Relaxed structures from a DFT study of Ni(Me-amd)2 adsorbed on Ni/Si-terminated NiSi(111) precovered with 7.8 Ni per nm²

They can include metastable forms and reference structures, such as a clean host or a free molecule. Learned potentials proposed many of the starting structures, and made any amorphous part.

A slab (C8H18N4Ni69Si64), relaxed in rev-vdW-DF2 with the first 68 atoms held:
163
Lattice="12.7812 0 0 -2.3901 12.0786 0 0 0 27.5" pbc="T T F"
Si 12.391 1.375 6
Si 5.402 4.395 6
Si 11.195 7.415 6
Si 4.207 10.434 6
Ni 7.761 0.351 6.214
Ni 0.773 3.371 6.214
Ni 6.566 6.391 6.214
Ni -0.422 9.41 6.214
Si 2.795 2.331 6.349
Si 8.588 5.351 6.349
Si 1.6 8.37 6.349
Si 7.393 11.39 6.349
Si 8.068 2.721 6.425
Si 1.08 5.741 6.425
Si 6.873 8.76 6.425
Si -0.115 11.78 6.425
Ni 10.09 1.681 6.56
Ni 3.102 4.701 6.56
Ni 8.895 7.721 6.56
Ni 1.907 10.74 6.56
Si 5.46 0.657 6.774
Si 11.253 3.677 6.774
Si 4.265 6.697 6.774
Si 10.058 9.716 6.774
Ni 4.741 2.824 7.511
Ni 10.534 5.844 7.511
Ni 3.546 8.863 7.511
Ni 9.339 11.883 7.511
Ni 1.213 1.257 7.78
Ni 7.007 4.277 7.78
Ni 0.018 7.296 7.78
Ni 5.811 10.316 7.78
Si 7.483 0.404 8.517
Si 0.494 3.424 8.517
Si 6.288 6.443 8.517
Si -0.701 9.463 8.517
Ni 8.646 2.4 8.731
Ni 1.658 5.42 8.731
Ni 7.451 8.439 8.731
Ni 0.463 11.459 8.731
Si 10.668 1.36 8.866
Si 3.16 1.75 8.942
Si 3.68 4.379 8.866
Si 8.953 4.77 8.942
Si 9.473 7.399 8.866
Si 1.965 7.789 8.942
Si 2.485 10.419 8.866
Si 7.758 10.809 8.942
Ni 5.182 0.71 9.077
Ni 10.975 3.73 9.077
Ni 3.987 6.749 9.077
Ni 9.78 9.769 9.077
Si 6.345 2.706 9.291
Si -0.643 5.725 9.291
Si 5.15 8.745 9.291
Si -1.838 11.765 9.291
Ni -0.167 1.853 10.028
Ni 5.627 4.873 10.028
Ni -1.362 7.892 10.028
Ni 4.432 10.912 10.028
Ni 9.087 0.286 10.296
Ni 2.099 3.305 10.296
Ni 7.892 6.325 10.296
Ni 0.903 9.345 10.296
Si 8.368 2.453 11.033
Si 1.38 5.472 11.033
Si 7.173 8.492 11.033
Si 0.185 11.512 11.033
Ni 3.728 1.444 11.266
Ni 9.521 4.46 11.281
Ni 2.52 7.492 11.267
Ni 8.3 10.507 11.301
Si 11.06 0.763 11.401
Si 11.573 3.372 11.412
Si 4.092 3.76 11.435
Si 4.551 6.394 11.401
Si 9.862 6.794 11.425
Si 10.317 9.388 11.385
Si 5.761 0.34 11.492
Si 2.847 9.843 11.456
Ni 6.106 2.701 11.589
Ni -0.895 5.743 11.607
Ni 4.87 8.789 11.6
Ni -2.099 11.797 11.583
Si 1.423 1.759 11.846
Si 7.177 4.77 11.836
Si 0.202 7.796 11.807
Si 5.971 10.835 11.844
Ni -0.53 9.967 12.491
Ni 7.705 0.931 12.556
Ni 0.73 3.939 12.553
Ni 6.474 6.967 12.569
Ni 9.938 2.223 12.651
Ni 2.972 5.226 12.666
Ni 8.706 8.229 12.712
Ni 1.684 11.347 12.685
Ni 9.958 10.121 13.535
Ni 11.614 0.414 13.627
Si 3.379 1.488 13.611
Ni 11.197 4.069 13.617
Si 9.015 4.518 13.584
Ni 10.395 6.406 13.645
Ni 4.131 7.237 13.563
Si 2.003 7.684 13.585
Si 7.809 10.574 13.628
Ni 4.708 3.328 13.672
Ni 3.296 9.695 13.733
Ni 5.538 0.734 13.942
Si 5.762 8.769 13.918
Ni -0.231 7.871 14.033
Si -1.376 11.702 14.045
Ni 1.083 1.817 14.079
Si 6.904 2.587 14.116
Ni 6.78 4.836 14.089
Si -0.096 5.678 14.069
Ni 5.594 10.954 14.114
Si 1.076 9.815 14.34
Si 9.456 0.724 14.363
Si 2.474 3.684 14.39
Si 8.159 6.693 14.368
Si 4.546 5.353 14.69
Si 10.327 8.309 14.797
Si 11.591 2.287 14.886
Ni 2.148 5.87 14.896
Ni 9.197 2.839 15.001
Ni 8.045 8.846 15.03
Ni 0.651 11.889 14.968
Ni 0.405 3.883 15.226
Ni 6.103 7.006 15.284
Ni -0.949 9.902 15.257
Ni 7.547 0.933 15.426
Si 3.718 11.225 15.51
Ni 4.418 9.013 15.778
H 2.639 6.886 16.67
N 7.593 9.446 16.788
H 9.263 10.704 16.752
N 5.782 7.954 16.961
N 2.873 8.94 17.035
H 5.213 1.24 17.107
H 1.119 7.725 17.103
N 2.796 11.235 17.077
H 7.742 11.538 17.15
C 2.199 7.677 17.319
C 8.319 10.606 17.304
C 6.534 9.019 17.438
H 4.678 6.266 17.547
C 2.347 10.037 17.544
H 3.633 0.553 17.558
C 4.727 0.422 17.656
C 5.245 7.077 18.018
H 0.266 9.948 17.973
H 2.342 7.335 18.359
H 8.551 10.507 18.377
C 1.221 9.999 18.533
H 6.077 6.624 18.584
H 5.007 0.503 18.718
H 4.582 7.598 18.727
C 6.104 9.682 18.726
H 6.26 10.766 18.659
H 5.04 9.504 18.921
H 1.28 9.116 19.18
H 1.19 10.896 19.161
H 6.682 9.311 19.589

A slab (C8H18N4Ni69Si64), relaxed in rev-vdW-DF2 with the first 68 atoms held:
163
Lattice="12.7812 0 0 -2.3901 12.0786 0 0 0 27.5" pbc="T T F"
Si 12.391 1.375 6
Si 5.402 4.395 6
Si 11.195 7.415 6
Si 4.207 10.434 6
Ni 7.761 0.351 6.214
Ni 0.773 3.371 6.214
Ni 6.566 6.391 6.214
Ni -0.422 9.41 6.214
Si 2.795 2.331 6.349
Si 8.588 5.351 6.349
Si 1.6 8.37 6.349
Si 7.393 11.39 6.349
Si 8.068 2.721 6.425
Si 1.08 5.741 6.425
Si 6.873 8.76 6.425
Si -0.115 11.78 6.425
Ni 10.09 1.681 6.56
Ni 3.102 4.701 6.56
Ni 8.895 7.721 6.56
Ni 1.907 10.74 6.56
Si 5.46 0.657 6.774
Si 11.253 3.677 6.774
Si 4.265 6.697 6.774
Si 10.058 9.716 6.774
Ni 4.741 2.824 7.511
Ni 10.534 5.844 7.511
Ni 3.546 8.863 7.511
Ni 9.339 11.883 7.511
Ni 1.213 1.257 7.78
Ni 7.007 4.277 7.78
Ni 0.018 7.296 7.78
Ni 5.811 10.316 7.78
Si 7.483 0.404 8.517
Si 0.494 3.424 8.517
Si 6.288 6.443 8.517
Si -0.701 9.463 8.517
Ni 8.646 2.4 8.731
Ni 1.658 5.42 8.731
Ni 7.451 8.439 8.731
Ni 0.463 11.459 8.731
Si 10.668 1.36 8.866
Si 3.16 1.75 8.942
Si 3.68 4.379 8.866
Si 8.953 4.77 8.942
Si 9.473 7.399 8.866
Si 1.965 7.789 8.942
Si 2.485 10.419 8.866
Si 7.758 10.809 8.942
Ni 5.182 0.71 9.077
Ni 10.975 3.73 9.077
Ni 3.987 6.749 9.077
Ni 9.78 9.769 9.077
Si 6.345 2.706 9.291
Si -0.643 5.725 9.291
Si 5.15 8.745 9.291
Si -1.838 11.765 9.291
Ni -0.167 1.853 10.028
Ni 5.627 4.873 10.028
Ni -1.362 7.892 10.028
Ni 4.432 10.912 10.028
Ni 9.087 0.286 10.296
Ni 2.099 3.305 10.296
Ni 7.892 6.325 10.296
Ni 0.903 9.345 10.296
Si 8.368 2.453 11.033
Si 1.38 5.472 11.033
Si 7.173 8.492 11.033
Si 0.185 11.512 11.033
Ni 3.711 1.454 11.317
Ni 9.511 4.468 11.292
Ni 2.522 7.491 11.295
Ni 8.324 10.496 11.266
Si 5.754 0.359 11.407
Si 11.071 0.738 11.405
Si 11.542 3.35 11.388
Si 4.047 3.807 11.45
Si 4.554 6.389 11.414
Si 9.851 6.808 11.412
Si 10.355 9.393 11.419
Si 2.867 9.841 11.449
Ni 6.082 2.756 11.595
Ni -0.922 5.745 11.578
Ni 4.892 8.784 11.601
Ni -2.094 11.764 11.588
Si 7.184 4.789 11.822
Si 0.188 7.805 11.817
Si 5.998 10.827 11.829
Si 1.379 1.763 11.859
Ni 7.692 0.927 12.549
Ni 6.494 6.973 12.533
Ni -0.495 9.996 12.541
Ni 9.934 2.169 12.648
Ni 0.681 3.951 12.561
Ni 8.725 8.268 12.667
Ni 1.737 11.31 12.745
Ni 2.902 5.273 12.758
Ni 5.378 1.171 13.546
Ni 11.114 4.098 13.526
Ni 11.629 0.396 13.645
Si 8.98 4.604 13.607
Ni 10.376 6.479 13.646
Ni 4.21 7.144 13.58
Si 1.998 7.463 13.598
Si 7.868 10.595 13.575
Si 3.201 1.525 13.651
Ni 4.572 3.457 13.678
Ni 3.381 9.438 13.683
Ni 10.023 10.066 13.669
Si -0.159 5.701 13.93
Ni -0.307 7.887 14.029
Si -1.328 11.721 13.987
Ni 0.968 1.874 14.137
Si 6.876 2.712 14.094
Ni 6.762 4.893 14.056
Si 5.71 8.702 14.089
Ni 5.645 10.881 14.072
Si 1.137 9.732 14.247
Si 9.421 0.686 14.406
Si 2.339 3.722 14.387
Si 8.166 6.777 14.389
Si 3.43 11.431 14.663
Si 11.506 2.325 14.811
Si 4.56 5.357 14.842
Ni 9.127 2.835 14.93
Si 10.287 8.309 15.003
Ni 7.933 8.9 14.996
Ni 0.742 11.846 15.039
Ni 2.188 5.839 15.122
Ni 7.35 0.894 15.211
Ni 0.261 4.024 15.324
Ni 6.13 6.928 15.293
Ni -0.819 9.919 15.389
Ni 1.623 8.181 15.802
N 0.086 10.98 16.805
H 10.701 4.04 16.945
N -0.287 5.129 16.851
N 1.705 6.392 16.882
H -1.734 12.029 16.901
H 10.483 5.802 17.044
H 3.859 8.693 17.058
N 1.953 9.569 17.135
C 11.126 4.961 17.359
C 0.428 6.096 17.37
H 3.707 6.563 17.533
H 3.892 10.395 17.514
C 1.244 10.63 17.473
C -0.854 11.86 17.533
C 3.329 9.455 17.644
H 1.965 0.769 17.771
C 2.729 6.288 17.944
H -1.081 7.353 18.226
H 4.138 0.491 18.272
H 2.788 5.245 18.301
H 11.109 4.895 18.458
C -0.098 6.941 18.503
H -1.193 11.379 18.467
C 1.669 11.526 18.613
H 0.575 7.782 18.703
H 3.363 9.158 18.706
H 2.508 6.939 18.806
H 2.63 11.231 19.04
H -0.235 6.355 19.427
H 0.918 11.501 19.416

A slab (C8H18N4Ni69Si64), relaxed in rev-vdW-DF2 with the first 68 atoms held:
163
Lattice="12.7812 0 0 -2.3901 12.0786 0 0 0 27.5" pbc="T T F"
Si 12.391 1.375 6
Si 5.402 4.395 6
Si 11.195 7.415 6
Si 4.207 10.434 6
Ni 7.761 0.351 6.214
Ni 0.773 3.371 6.214
Ni 6.566 6.391 6.214
Ni -0.422 9.41 6.214
Si 2.795 2.331 6.349
Si 8.588 5.351 6.349
Si 1.6 8.37 6.349
Si 7.393 11.39 6.349
Si 8.068 2.721 6.425
Si 1.08 5.741 6.425
Si 6.873 8.76 6.425
Si -0.115 11.78 6.425
Ni 10.09 1.681 6.56
Ni 3.102 4.701 6.56
Ni 8.895 7.721 6.56
Ni 1.907 10.74 6.56
Si 5.46 0.657 6.774
Si 11.253 3.677 6.774
Si 4.265 6.697 6.774
Si 10.058 9.716 6.774
Ni 4.741 2.824 7.511
Ni 10.534 5.844 7.511
Ni 3.546 8.863 7.511
Ni 9.339 11.883 7.511
Ni 1.213 1.257 7.78
Ni 7.007 4.277 7.78
Ni 0.018 7.296 7.78
Ni 5.811 10.316 7.78
Si 7.483 0.404 8.517
Si 0.494 3.424 8.517
Si 6.288 6.443 8.517
Si -0.701 9.463 8.517
Ni 8.646 2.4 8.731
Ni 1.658 5.42 8.731
Ni 7.451 8.439 8.731
Ni 0.463 11.459 8.731
Si 10.668 1.36 8.866
Si 3.16 1.75 8.942
Si 3.68 4.379 8.866
Si 8.953 4.77 8.942
Si 9.473 7.399 8.866
Si 1.965 7.789 8.942
Si 2.485 10.419 8.866
Si 7.758 10.809 8.942
Ni 5.182 0.71 9.077
Ni 10.975 3.73 9.077
Ni 3.987 6.749 9.077
Ni 9.78 9.769 9.077
Si 6.345 2.706 9.291
Si -0.643 5.725 9.291
Si 5.15 8.745 9.291
Si -1.838 11.765 9.291
Ni -0.167 1.853 10.028
Ni 5.627 4.873 10.028
Ni -1.362 7.892 10.028
Ni 4.432 10.912 10.028
Ni 9.087 0.286 10.296
Ni 2.099 3.305 10.296
Ni 7.892 6.325 10.296
Ni 0.903 9.345 10.296
Si 8.368 2.453 11.033
Si 1.38 5.472 11.033
Si 7.173 8.492 11.033
Si 0.185 11.512 11.033
Ni 8.324 10.495 11.229
Ni 3.739 1.435 11.275
Ni 9.503 4.479 11.273
Ni 2.521 7.484 11.284
Si 5.799 0.355 11.415
Si 11.083 0.729 11.444
Si 11.54 3.381 11.398
Si 4.09 3.751 11.401
Si 4.54 6.366 11.388
Si 2.872 9.826 11.397
Si 9.841 6.829 11.506
Si 10.342 9.399 11.543
Ni 6.107 2.716 11.618
Ni -0.925 5.773 11.62
Ni 4.88 8.771 11.575
Ni -2.074 11.776 11.566
Si 1.388 1.761 11.837
Si 7.184 4.781 11.816
Si 0.187 7.802 11.815
Si 6.021 10.816 11.848
Ni 0.678 3.937 12.546
Ni -0.488 9.994 12.535
Ni 7.741 0.909 12.566
Ni 2.931 5.162 12.642
Ni 6.437 6.981 12.554
Ni 1.762 11.305 12.647
Ni 9.96 2.204 12.654
Ni 8.652 8.339 12.728
Ni 4.101 7.077 13.547
Ni 5.432 1.062 13.621
Si 3.247 1.501 13.572
Ni 4.612 3.397 13.638
Ni 11.104 4.199 13.565
Si 8.972 4.646 13.599
Si 1.986 7.63 13.591
Ni 3.434 9.502 13.622
Si 8.071 10.521 13.552
Ni 11.738 0.273 13.686
Ni 10.331 6.683 13.843
Ni 6.711 4.908 14.038
Si 5.567 8.669 13.984
Ni 1.029 1.722 14.08
Si 6.9 2.698 14.09
Si -0.206 5.787 14.11
Ni -0.197 8.012 14.067
Ni 10.233 9.597 14.106
Ni 5.741 10.859 14.094
Si -1.272 11.547 14.126
Si 8.058 6.796 14.33
Si 9.502 0.644 14.382
Si 2.388 3.663 14.392
Si 1.267 9.834 14.357
Si 11.54 2.295 14.7
Si 4.435 5.282 14.827
Ni 9.146 2.829 14.894
Ni 2.047 5.831 14.884
Si 3.447 11.364 14.895
Ni 7.579 8.951 14.969
Ni 1.03 11.927 15.021
Ni 0.302 3.886 15.121
Ni 7.431 0.877 15.213
Ni 5.992 6.904 15.363
Ni -0.563 10.008 15.565
Si 11.013 8.068 15.763
Ni 8.887 7.535 16.294
H 9.097 10.53 16.714
N 7.63 9.047 16.919
H 8.946 4.118 17.062
H 0.918 6.402 17.12
N 5.708 7.726 17.086
H 3.848 6.773 17.166
N -1.108 7.08 17.161
H 0.671 8.162 17.248
H 7.68 5.311 17.426
N 9.601 6.132 17.351
C 8.343 10.228 17.449
C 10.89 6.066 17.62
C 0.282 7.189 17.583
C 6.524 8.624 17.614
H 7.653 11.074 17.603
C 8.71 5.02 17.67
H -0.382 4.561 17.772
C 4.485 7.382 17.818
H 3.914 8.281 18.104
C 11.535 4.928 18.353
H 8.867 10.006 18.395
H 10.846 4.091 18.501
H 8.753 4.747 18.737
H 4.699 6.792 18.727
H 0.377 7.131 18.678
H 5.693 10.177 18.845
C 6.246 9.229 18.964
H -0.869 5.252 19.337
H 7.176 9.458 19.497
H 5.642 8.565 19.59
